Calculated properties

Task: estimate the phonons alone in r2SCAN, at 300 K result for Al2Tb (space group Fd-3m).
Answer: mean free path of electrons at 300 K in r2SCAN 5.4 nm